Simulation summary

crystal & symmetry & case & functional & work function φ [eV] \\
\hline
MgNi$_{2}$Ga & - & (110) slab, t ≈ 8 Å, outermost Ga atoms replaced with Al & DFT-LDA & 4.15 \\
TaNi$_{2}$Al$_{5}$(100) surface & I4/mmm, No. 139 & 9.8 Å thick & DFT (PBEsol) & 4.51 \\